Computed values

PET-OMat-S (machine-learned potential) run on ordered Mg0.5Cd0.25Zn0.25Te (space group No. 38), Cu_{Cd} center, 1 in 4 finished: substitution energy = 0.97 eV